amorphous multicomponent oxide with In, Ga and Zn cations in a mole ratio of 1:1:2, O atom (bonded to 1 In, 1 Ga and 2 Zn at 1.95 to 2.09 Å), quenched sample no. 8, free of defects by r²SCAN with semicore states (remark: such values missed their lab check; a learned potential made the glass) -> ¹⁷O quadrupolar coupling constant C_Q 2.34 MHz
ZnTe (F-43m, #216), palladium replacing zinc by r²SCAN+rVV10 -> shortest Pd–Te separation, defect charge -1 2.63 angstrom, off-center displacement of Pd (charge state -1) 0.03 angstrom, shortest Pd–Te separation, defect charge -2 2.60 angstrom, off-center displacement of Pd (charge state -2) 0.02 angstrom
amorphous In-Zn-O with In:Zn = 1:3, O atom (neighbours Zn at 1.91 Å (which has 4 O), Zn at 1.93 Å (4 O), In at 2.08 Å (4 O); 2.58 Å from the defect) at an O vacancy holding two H (charge 0; as two H on metals; the missing O was bonded to 3 In and 1 Zn; nearest metals In at 1.7 Å, Zn at 2.3 Å, In at 2.4 Å, In at 2.7 Å and In at 3.6 Å) by r²SCAN ΔSCF (remark: not checked against measurements; a learned potential made the glass) -> O 1s core-level shift (CLS) from the mean O binding energy in the pristine film -0.99 eV
[Ru(C2H8N2)2(OH)(H2O)]²⁺(aq), octahedral, doublet, ligand bound by 4 amine N; ligand, in any protonation state: ethylenediamine by ωB97M-V/SMD//B3LYP-D4 with no outer waters -> HOMO level -9.170 eV, lowest unoccupied molecular orbital (LUMO) energy (state may be diffuse) -0.294 eV, continuum-model energy of solvation -827.4 kJ mol⁻¹, molecular dipole moment referenced to the center of mass 8.23 D
pristine m-WO3(001), ordered monolayer of the thiol C11H25NS (R-SH → RS* + H*, R = 11-aminoundecyl, H* on a surface anion) by BEEF-vdW on rev-vdW-DF2 geometries (remark: this kind of calculation missed its lab check; at one density or more, protons moved, so the layer isn't quite the equation's product) -> preferred areal density based on per-molecule energy (1.84 versus 3.69) 3.69 molecules/nm²
monoclinic HfO2, lanthanum replacing hafnium paired with zirconium replacing hafnium, total spin moment of 2 μB in the +1 charge state and 1 μB in the 0 charge state by DD-r²SCAN (remark: from an extrapolated curve; such values missed their lab check) -> reorganisation energy λ for q = +1, starting at the q = 0 equilibrium geometry 1.01 eV, S (q = +1, from the q = 0 geometry) 24
cubic GaP, ruthenium replacing gallium, charge -1, spin 1, about C3v symmetry, nucleus: Ga with 4 P at 2.37 to 2.38 Å, 3.73 Å from the atom with the most spin, mean of 3 alike by DD-PBE0 on HSE06 geometries (remark: the ground state is unsure; the isotropic part lacks core polarization) -> Fermi contact term for ⁶⁹Ga -11.5 MHz, ⁶⁹Ga anisotropic hyperfine parameter b (A∥ = a + 2b) -0.65 MHz
SiH(CH3)3(ads) → Si(CH3)3(ads) + H(ads) on Ru(0001) at a CH3 precoverage of 5.9 nm⁻², slab cell with a surface area of 1.02 nm² by optB88-vdW//rev-vdW-DF2 (remark: the same calculation in rev-vdW-DF2 missed its lab check on clean surfaces' barriers; the clean surface's value is doubtful) -> TS energy shift, covered minus clean surface, gas-referenced -0.03 eV
GaN:Ti (P63mc, [Ti] = 2.7×10²¹ cm⁻³, 6.25% of Ga sites), periodic charge-neutral dopants, lattice of the undoped crystal from r2SCAN, site point group m, no spin-orbit coupling by LAK on r²SCAN geometries (remark: not checked against measurements; another form is close in energy, and other methods may prefer it; dopant states pin the Fermi level, so the carrier count is an estimate) -> electron–dopant scattering potential (rms matrix element × cell volume) for states 0.61 Å⁻¹ apart and 1.21 eV from the band edge 32 eV Å³
MgAl2O4 spinel (Fd-3m, #227), platinum at an interstitial site by r²SCAN with HSE06 band edges (remark: a lower state may be missing; spin-orbit coupling matters here, and is left out; less sure for a partly filled d or f shell; the host's gap may be too narrow; the guest may have taken a host atom's site) -> (0/−2) level relative to the valence band maximum 5.70 eV, (0/−2) level's depth below the conduction band minimum 1.48 eV
TiN(001)/m-ZrO2(010)/TiN(001) (+5.5 O/nm²), Ti vacancy (4.3 Å into the electrode from the electrode's outer plane; nearest its centre are N at 2.2 Å, N at 2.2 Å and N at 2.2 Å) in a stack by PBEsol on r²SCAN geometries (remark: atoms' shifts narrowly missed their lab check; one small model of the interface) -> mean defect-induced chemical shift of the nitrogen 1s binding energy (initial state, 3 atoms, lower-valued of 2 environments at 2.2 Å from the defect centre) -0.55 eV, defect-induced N 1s BE shift without final-state effects (mean of 2 atoms 2.2 Å from the defect center, higher signed value of the 2 site types there) -0.41 eV, initial-state N 1s binding energy shift due to the defect, for a single atom 2.3 Å from the defect centre -0.54 eV, initial-state Ti 2p binding energy shift due to the defect, for a single atom 2.8 Å from the defect centre 0.07 eV, mean defect-induced chemical shift of the titanium 2p binding energy (initial state, 6 atoms, lower-valued of 2 environments at 2.9 Å from the defect centre) -0.03 eV, defect-induced Ti 2p BE shift without final-state effects (mean of 3 atoms 2.9 Å from the defect center, higher signed value of the 2 site types there) 0.03 eV
gas-phase dissociative ionization e⁻ + TiCl3(dmp) → TiCl3 + dmp⁺ (rearranged) + 2 e⁻, dmp: 3-dimethylaminopropyl by PBE0-D3(BJ)//ωB97X-D3(BJ) (remark: not checked against measurements) -> 0 K thermochemical threshold energy 7.71 eV
MFM capacitor at V = 0 (film: Pca21 ZrO2 (001), both electrodes: Pt (111)), single-domain film of 8 cation layers, sharp interfaces, fcc Pt electrodes strained to the film lattice, P relative to cubic fluorite by r²SCAN+rVV10 (remark: not checked against measurements; the electrode is strained by up to 5.3%; an electrode reconstructed) -> out-of-plane electric field in the film (negative when opposite to the polarization) 2.3 MV/cm
sinoite (Si2N2O), boron replacing silicon paired with a nitrogen-on-oxygen antisite, charge -1, spin 1/2, about C1 symmetry, nucleus: N with 3 Si at 1.71 to 1.74 Å, 2.72 Å from the atom with the most spin by r²SCAN on HSE06 geometries (remark: in a test radical the isotropic part was over 25% off the all-electron value) -> a_iso(¹⁴N) 9.15 MHz, dipolar hyperfine coupling T of ¹⁴N (A∥ = A_iso + 2T) 2.32 MHz
added Mg atom in a-Si4O5N2, average of the lowest-energy sites of the cells by HSE06 on r²SCAN geometries (remark: not checked against measurements; a learned potential made the glass) -> (+2/0) level relative to the valence band maximum 2.50 eV
diamond cubic Si, aluminum on a lattice site paired with platinum on a lattice site, total spin moment of 1 μB in the 0 charge state and 0 μB in the -1 charge state by DD-r²SCAN (remark: the spin is unsure; such values missed their lab check) -> emission linewidth at 0 K for electron capture by the 0 charge state 0.11 eV, emission FWHM at 0 K for hole capture in charge state -1 0.10 eV
DB_Si (back-bonded to 1 Ge + 1 O + 1 Si) in the near-interface region of SiO2/Si0.5Ge0.5(001) with Si0.5Ge0.5 strained in plane to Si, 0.7 Å into the Si0.5Ge0.5 from interface 2, total charge 0, reaction: Si• + HF → Si-F + H by r2SCAN (remark: one path at one site in one model; the released atom ends up bonded, not free; an end point may not be fully relaxed; the path dips below its start; not checked against measurements) -> E_IS − E(DB⁰) − E(HF, gas) 0.29 eV
the reaction SiHF3* → SiF3* + H* on Si-terminated ZrSi2(021) (axes c < a < b) by r²SCAN+rVV10//rev-vdW-DF2 (remark: not checked against measurements) -> reaction energy at infinite separation of the adsorbed species -1.34 eV
the aqueous equilibrium [Hf(OH)2(H2O)6]²⁺ + C2H5NO2 ⇌ [Hf(C2H4NO2)(OH)(H2O)4]²⁺ + 3 H2O, ligand, in any protonation state: acetohydroxamate by r²SCAN-D4/SMD//B3LYP-D4 with no outer waters (remark: not checked against measurements, and ωB97M-V/SMD's mean absolute error on binding constants is 9.3 log units) -> logarithm of the equilibrium constant (log_10 K) at 25 °C 11.6
corundum (Al2O3), ruthenium replacing aluminum, charge +2, spin 3/2, about C3 symmetry, nucleus: Al with 6 O at 1.80 to 2.08 Å, 2.74 Å from the atom with the most spin by DD-PBE0 on HSE06 geometries (remark: the isotropic part lacks core polarization) -> isotropic ²⁷Al HFCC 0.31 MHz, b(²⁷Al) = (A_∥ − A_iso)/2 0.83 MHz
the aqueous equilibrium [Zr(OH)4(H2O)2] + C5H9NO2 ⇌ [Zr(C5H8NO2)(OH)3(H2O)] + 2 H2O, ligand, in any protonation state: L-prolinate by PBE0-D3(BJ)/SMD//B3LYP-D4 with no outer waters (remark: not checked against measurements, and ωB97M-V/SMD's mean absolute error on binding constants is 9.3 log units) -> logarithm of the equilibrium constant (log_10 K) at 25 °C 5.1
aqueous conversion of [Zn(C4H13N3)(H2O)3]²⁺ (octahedral, singlet, ligand bound by 3 amine N) to [Zn(C4H13N3)(H2O)]²⁺ (tetrahedral, singlet, ligand bound by 3 amine N), balanced by liquid water; ligand, in any protonation state: diethylenetriamine by PBE0-D3(BJ)/SMD//B3LYP-D4 with no outer waters (remark: not checked against measurements) -> ΔG⦵ at 25 °C -1.4 kJ mol⁻¹
cleavage of the Si–O bond by H3PO4 in water for the Si(OH)2F-OSiH3 cluster model of SiO2, no added explicit water, 1 mol L⁻¹ etchant, associative reaction path by ωB97M-V/C-PCM//B3LYP-D4 (remark: this method missed its lab check) -> ΔG_PC relative to isolated reactants (T = 25 °C) 38.6 kJ mol⁻¹
β-Si3N4(0001) with 6.0 NH2 and 6.0 NH per nm², band of the symmetric N-H stretch of weakly hydrogen-bonded NH2 bonded to Si (one mode per cell) at the reacting site before the step N-H* + B2H6 → N-B2H5* + H2, 1.5 nm² cell by PBEsol (remark: such values missed their lab check in r2SCAN+rVV10) -> harmonic frequency 3367 1/cm
A-type La2O3, silicon replacing lanthanum paired with silicon replacing lanthanum, lowest formation energy configuration for each q by r2SCAN (remark: not checked against measurements) -> lowest principal value of the force dipole tensor at defect charge q = 0 (positive when it dilates the crystal) -17.2 eV, median of the three elastic dipole tensor eigenvalues for the defect with charge 0 (positive when the crystal tends to expand) -13.8 eV, P_1 in the 0 charge state (elastic dipole principal values ordered P_1 ≥ P_2 ≥ P_3, positive for dilatation of the crystal) 0.4 eV
the reaction SiH3CH3* → SiH2CH3* + H* on Co/Si-terminated CoSi(100) precovered with 2.6 acac per nm², 1.56 nm² cell, acac: acetylacetonate by rev-vdW-DF2 (remark: this method missed its lab check on clean surfaces' barriers; any barrier to entering the layer is left out; the top lies below the separated reactants or products) -> transition-state energy referenced to the vapor-phase reactant -0.26 eV
Si–N bond scission by N(CH3)4⁺/OH⁻ in water for the Si(OH)2F-NHSiH3 cluster model of silicon nitride, 3 additional explicit water molecules, 1 M preassociated etchant, associative pathway by LC-ωPBE-D3(BJ)/SMD//B3LYP-D4 (remark: this method missed its lab check; the change with temperature is unreliable; ωB97M-V's Si-N barriers are far below those from measured etch rates) -> log10 k (Eyring, per bond, k in s⁻¹, 80 °C, 1 M preassociated etchant) 2.6
Ti (P63/mmc, #194), freestanding 1.11-nm-thick (10-11)-oriented thin film, 10 atomic layers thick, both Ti surface layers 0.37 Å above the subsurface layer as cut, current in the [11-2-3] direction at 300 K by r2SCAN (remark: not checked against measurements; magnetic here, unlike the bulk, perhaps spuriously; functionals differ widely on its moments) -> Sharvin conductance per width G_Sh/W at a Fermi-level offset of -0.2 eV 4.80 G₀/nm, Sharvin conductance per width G_Sh/W at a Fermi-level offset of -0.1 eV 3.68 G₀/nm, Sharvin conductance per width G_Sh/W at a Fermi-level offset of +0.1 eV 3.82 G₀/nm, Sharvin conductance per width G_Sh/W at a Fermi-level offset of +0.2 eV 4.09 G₀/nm
4H-SiC (P63mc), Sc on Si's site next to vanadium (V, which isn't a vacancy) on Si's site, in its lowest form at each charge by HSEsol (remark: its two charges lie on unlike sites or axes; not checked against measurements) -> (+1/0) level relative to the valence band maximum 0.03 eV, linear pressure coefficient of ε(+1/0) − E_VBM 3 meV/GPa, pressure coefficient of E_C − ε(+1/0) -1 meV/GPa
near-interface H_i at the GaN(0001)/Al2SiO5 interface, 0.3 Å into GaN from interface 2, N face (000-1) of GaN against Al2SiO5, bonded to 1 N at charge +1 and to 1 Si at charge -1 by HSE06 (remark: one site in one model; the H stays a proton, with its electrons on the stack's own atoms; this method missed its lab check) -> isotropic 29Si hyperfine parameter at the most spin-polarized atom in charge state 0 -1051.3 MHz
amorphous SiOₓ (x = 1.75) containing one interstitial Rh atom, average of the lowest-energy sites of the cells by r²SCAN+rVV10 on r²SCAN geometries (remark: not checked against measurements; the glass is a bond-switching model; inside a band) -> (+2/+1) level relative to the valence band maximum -0.79 eV
N on Si's site near the interface of pseudomorphic Si0.75Ge0.25 on Si(001), 2.4 Å into Si from interface 1, 4-fold Si-coordinated site by TASK (remark: one site in one model; shallow levels aren't counted) -> preferred charge state in the p-type limit (Fermi level at the Si0.75Ge0.25 VBM) 0.00 e, stable charge state at the CBM of Si0.75Ge0.25 -1 e